PBEsol + Landauer transport run on F segregated to the Σ11 (113)[1-10] symmetric tilt GB in face-centred cubic Cu, substituting for Cu, 4.72 solute atoms per nm² (remark: the same calculation in r2SCAN missed its lab check on pure metals' clean boundaries; may not be converged) finished: specific resistance added to the clean boundary's = 0.475 fΩ m², specific resistance = 0.540 fΩ m², mean electron reflection probability = 38.0 %, Landauer conductance per area = 0.7039 ×10¹⁵ S/m²
rev-vdW-DF2//r²SCAN+rVV10 run on otherwise H-passivated Si(001)-2×1 surface with non-rebonded SB steps, reaction Cl* + H* → HCl(g) (recombinative desorption) at two neighbouring atoms of a step's edge (Si-Cl and Ge-H), 4.73 nm² cell (remark: r2SCAN+rVV10 missed its lab check on barriers; a spin crossing wasn't calculated; a state with two lone dangling bonds may have a lower, spin-polarized form; its electronic state is in doubt; no saddle was found) finished: activation barrier = 2.76 eV
DD-PBE0 run on peroxide center from intrinsic hole trapping (q = +2) in low-density amorphous InGaZnO4 at 4.75 g/cc, on atoms within a few Å of an O site at the top of the valence band, originally bonded to Zn at 1.92 Å, Zn at 1.94 Å, In at 2.12 Å, Fermi level at the conduction band minimum, against the perfect film (remark: a learned potential made the glass; not checked against measurements, and a related check on crystals missed; one site in one model; includes a lasting rearrangement of the glass) finished: formation energy (charge +2) = 4.75 eV
r²SCAN+rVV10 run on Si52N56H16 model of Si-rich a-SiN:H with 13% hydrogen content, reaction Si-Si + H2O → Si-OH + H-Si of one molecule with one Si-Si bond, at one 2.6 Å bond picked for a low transition state, with the attacked Si bonded to 2 N and 2 Si, and the leaving Si to 1 N and 3 Si at angles of 109°, 112° and 126° to the bond, with the molecule beside it, before it reacts (remark: the glass is a bond-switching model) finished: distance from the attacked Si to the leaving Si = 2.60 Å, distance from the attacked Si to the molecule's O = 3.81 Å, distance from the molecule's O to the transferred H = 0.97 Å, distance from the leaving Si to the transferred H = 3.74 Å
scalar-relativistic MP2 run on an isolated pair of neutral Ar atoms, lowest electronic state found, relative to the separate atoms (remark: the same calculation in r2SCAN missed its lab check on noble gases' repulsion below 80 eV) finished: interaction energy (0.15 Å apart) = 11301.1 eV, interaction energy (0.2 Å apart) = 6496.1 eV, interaction energy (0.25 Å apart) = 4148.0 eV, interaction energy (0.35 Å apart) = 1977.6 eV, interaction energy (0.4 Å apart) = 1405.6 eV, interaction energy (0.45 Å apart) = 1032.8 eV
transition-state theory on rev-vdW-DF2//r²SCAN+rVV10 run on non-crystalline SiO2 with 4.1 surface OH groups per square nanometer, pentakis(dimethylamido)tantalum adsorbed on a full inhibitor layer of acetic acid (bound by AcOH + OH* → C2H3O2* + H2O; 3.4 per nm²), less one molecule per cell,, 1.45 nm² cell (remark: not checked against measurements; one patch of a glass that a learned potential made; the slab has a lower form; with estimated vibrations) finished: log10 of the rate constant of molecular desorption in s⁻¹ (150 °C) = 12.4
HISS run on monoclinic HfO2 (P21/c), N on O's site next to interstitial H, on the O site with 4 Hf neighbours at a mean 2.20 Å, net spin 1 μB at charge -1 and 0 μB at charge -2, in a metastable form at charge -1 (remark: one charge is never the lowest (negative U); the pair isn't bound at some charges; one vibration describes it poorly; the host also self-traps holes; from an extrapolated curve; such barriers missed their lab check, and real ones can be far lower) finished: classical capture barrier from the configuration-coordinate curves (hole capture at charge -2) = 0.65 eV
r2SCAN meta-GGA run on hcp-Ru STGB (10-12)[1-210] with Co solute, substituting for Ru 3.4 Å from the boundary plane, one solute atom per 0.69 nm² (remark: this method missed its lab check) finished: segregation energy from a substitutional site in bulk Ru (negative if bound) = -0.07 eV
HSE06 on r²SCAN+rVV10 geometries run on substrate-free Hf0.5Zr0.5O2 film 2 cation layers thick, cut parallel to the (-111) plane of the monoclinic P21/c crystal, Hf and Zr in alternate planes, bare (remark: not checked against measurements) finished: surface energy (mean of both faces) = 1.05 J/m², energy relative to the bulk monoclinic (P21/c) phase = 721.5 meV per cation, magnitude of the difference between its faces' vacuum levels = 0.06 eV
r2SCAN meta-GGA run on N on O's site in amorphous Ga-Zn oxide (Ga:Zn = 2:1), charge +1, as N bonded to an O, with O bonded to Zn at 2.10 Å, Zn at 2.14 Å, and N bonded to Ga at 1.93 Å, Ga at 1.93 Å, Ga at 1.94 Å (remark: a learned potential made the glass) finished: O-N bond length = 1.490 Å, highest harmonic wavenumber of the defect's atoms, with the host held = 833 cm-1, Bader charge of that O = -0.82 e, Bader charge of that N = -0.98 e
r²SCAN+rVV10 run on the 180° domain wall on (11-20) in wurtzite Al0.917Yb0.083N, the armchair inversion boundary, one random arrangement of 240 sites finished: mean bond length of Al (inside a domain) = 1.899 Å, mean bond length of Yb (inside a domain) = 2.149 Å, mean bond length of Al (at the wall) = 1.893 Å, mean bond length of Yb (at the wall) = 2.173 Å
r2SCAN meta-GGA run on Si substituting for Mo at the Σ5 (310)[001] symmetric tilt grain boundary in bcc Mo, one Si atom per 0.31 nm² of boundary, pulled along its normal at 0 K with the lateral lattice held, 52-site bicrystal 5.2 Å across at its narrowest with boundaries 13 Å apart, strain counted from the clean bicrystal's length finished: distance between the Mo-Mo neighbours that the load stretches most (at 0% strain) = 2.80 Å, radius of the largest void, to the nearest nucleus (at 0% strain) = 2.1 Å
HSE06-D3(BJ) on r²SCAN+rVV10 geometries run on one Xe atom on free-standing pristine graphene, at the transition state for passing through (remark: bonds of the sheet break open; the spin state depends on the k-mesh) finished: net spin moment = 2 μB
r2SCAN meta-GGA run on wurtzite Al0.67Sc0.33N with Y on 4.17% of the cation sites, stress-free, one quasi-random Al30Sc16Y2N48 cell, uniform polarization reversal through the layered hexagonal structure (remark: not checked against measurements) finished: switching barrier = 98.3 meV per formula unit, energy of the reversed state relative to the start, with the dopants left in place = 1.1 meV per formula unit
RPBE run on Au ad-cluster of 5 atoms on Ta(110), unreacted with the surface (remark: the same calculation in r2SCAN+rVV10 missed its lab check) finished: energy of the heaped or upright form less the flat-lying form = 1.37 eV
PBEsol + non-self-consistent spin-orbit coupling on rescaled r²SCAN geometries run on MoP (P-6m2), self-supporting film (orientation (0001), thickness 3.02 nm), 19 atomic layers, both faces P-terminated, 300 K, current along [11-20] (remark: not checked against measurements) finished: ballistic conductance per width (Fermi level shifted by -0.2 eV) = 20.3 G₀/nm, ballistic conductance per width (Fermi level shifted by -0.1 eV) = 20.8 G₀/nm, ballistic conductance per width (Fermi level shifted by +0.1 eV) = 23.3 G₀/nm, ballistic conductance per width (Fermi level shifted by +0.2 eV) = 22.4 G₀/nm